Simulation summary

| Formula | System | Functional | Remark | Result |
|---|---|---|---|---|
| isolated Ne⁰–P⁰ atom pair | lowest-energy state found, with respect to the isolated atoms | scalar-relativistic PBE0 | not checked against measurements | interaction energy (1.4 Å apart) 6.742 eV; interaction energy (1.5 Å apart) 5.064 eV; interaction energy (1.6 Å apart) 3.968 eV; interaction energy (1.8 Å apart) 2.761 eV; interaction energy (2 Å apart) 1.533 eV; interaction energy (2.2 Å apart) 0.820 eV |
| isolated N⁰–Ag⁰ atom pair | lowest-energy state found, with respect to the isolated atoms | scalar-relativistic Hartree-Fock | not checked against measurements | interaction energy (1 Å apart) 47.20 eV; interaction energy (1.1 Å apart) 30.46 eV; interaction energy (1.2 Å apart) 20.02 eV; interaction energy (1.3 Å apart) 13.34 eV; interaction energy (1.4 Å apart) 8.868 eV; interaction energy (1.5 Å apart) 5.840 eV |
| an isolated pair of neutral O and In atoms | lowest electronic state found, relative to the separate atoms | scalar-relativistic ωB97M-V | not checked against measurements | interaction energy (0.2 Å apart) 7381.7 eV; interaction energy (0.25 Å apart) 4563.6 eV; interaction energy (0.3 Å apart) 2984.9 eV; interaction energy (0.35 Å apart) 2060.0 eV; interaction energy (0.4 Å apart) 1482.5 eV; interaction energy (0.45 Å apart) 1087.4 eV |
| isolated Sn⁰–Sb⁰ atom pair | lowest-energy state found, with respect to the isolated atoms | scalar-relativistic ωB97M-V | not checked against measurements | interaction energy (0.35 Å apart) 9396.3 eV; interaction energy (0.4 Å apart) 6554.7 eV; interaction energy (0.45 Å apart) 4767.5 eV; interaction energy (0.5 Å apart) 3544.8 eV; interaction energy (0.6 Å apart) 2013.8 eV; interaction energy (0.7 Å apart) 1175.1 eV |
| isolated Ne⁰–In⁰ atom pair | lowest-energy state found, with respect to the isolated atoms | scalar-relativistic LDA | not checked against measurements | interaction energy (0.2 Å apart) 8981.2 eV; interaction energy (0.25 Å apart) 5521.4 eV; interaction energy (0.3 Å apart) 3624.9 eV; interaction energy (0.35 Å apart) 2520.0 eV; interaction energy (0.4 Å apart) 1814.2 eV; interaction energy (0.45 Å apart) 1317.8 eV |
| isolated Pb⁰–Bi⁰ atom pair | lowest-energy state found, with respect to the isolated atoms | scalar-relativistic CCSD(T) | not checked against measurements | interaction energy (0.9 Å apart) 723.2 eV; interaction energy (1 Å apart) 458.3 eV; interaction energy (1.1 Å apart) 293.1 eV |
| an isolated pair of neutral In and Hg atoms | lowest electronic state found, relative to the separate atoms | scalar-relativistic CCSD(T) | not checked against measurements | interaction energy (1.5 Å apart) 40.63 eV; interaction energy (1.6 Å apart) 26.61 eV; interaction energy (1.8 Å apart) 11.37 eV; interaction energy (2 Å apart) 4.748 eV; interaction energy (2.2 Å apart) 1.859 eV; interaction energy (2.4 Å apart) 0.609 eV |
| an isolated pair of neutral Mg and Y atoms | lowest electronic state found, relative to the separate atoms | scalar-relativistic PBE0 | not checked against measurements | interaction energy (3 Å apart) -0.143 eV |